Calculated properties

## polar o-phase (Pca21) HfO₂ (001) film with 6 layers of metal ions and vacuum on both sides, polar axis ∥ c, HCl coverage of 2 per 26 Å² cell on each face, face signs from as-cut P
r2SCAN+rVV10 results
remark: not checked against measurements; the film left that phase as it relaxed, and what it became depends on the search
relaxation of the metal-layer spacing d_1,2 compared with the bulk crystal (first layer on the positive side of the polarization): -8.8 %
relaxation of the metal-layer spacing d_2,3 compared with the bulk crystal (first layer on the positive side of the polarization): 11.9 %
relaxation of the metal-layer spacing d_3,4 compared with the bulk crystal (first layer on the positive side of the polarization): -8.9 %
relaxation of the metal-layer spacing d_4,5 compared with the bulk crystal (first layer on the positive side of the polarization): 11.9 %
relaxation of the metal-layer spacing d_5,6 compared with the bulk crystal (first layer on the positive side of the polarization): -8.8 %